r2SCAN meta-GGA gives Sn2Li9Si (space group P2/m) a cell volume per atom of 17 Å³/atom.

r²SCAN+rVV10 gives HfLi2I6 (space group P-31m) a formation energy from the elements of -1.1 eV atom⁻¹.